DFT results

Q: What does r2SCAN give for the (11-22) Al4O9V2 surface (P-3c1, trigonal)?
A: The E_surf is 1.77 J m-2.